Calculated properties

polar orthorhombic (Pca21) HfO2 with Ca on 3.12% of the cation sites and Nb on 6.25% of the cation sites (stress-free, one quasi-random Hf29Nb2CaO64 cell, single domain, axis 1 the long one and 3 along the polarization as counted from fluorite) was studied in r2SCAN (remark: not checked against measurements), where its elastic constant C$_{44}$ equals 93 GPa, its elastic constant C$_{55}$ equals 89 GPa and its elastic constant C$_{66}$ equals 132 GPa.

the reaction SiCl2I2* → SiCl2I* + I* on Si-terminated C54-TiSi2(111) was studied in RPBE//rev-vdW-DF2 (remark: the reactant is unbound in this method, so this means little), where its forward barrier E$_a$,fwd, referenced to the adsorbed reactant equals 0.25 eV.

the transfer of one iodine atom from adsorbed Mo(NH)I$_2$ to the Mo/N-terminated β-Mo$_2$N(001) surface to leave adsorbed Mo(NH)I was studied in optB88-vdW//rev-vdW-DF2 (remark: this method puts whole depositions too far uphill; the program warned about an electronic state), where its ΔE$_{rxn}$ (species adsorbed separately) equals -0.47 eV.

the dissociation of adsorbed AlH(N(CH$_3$)$_3$) into adsorbed AlH and adsorbed N(CH$_3$)$_3$ on Ru(0001) was studied in optB88-vdW//rev-vdW-DF2 (remark: this method puts whole depositions too far uphill), where its ΔE$_{rxn}$ (species adsorbed separately) equals 0.45 eV.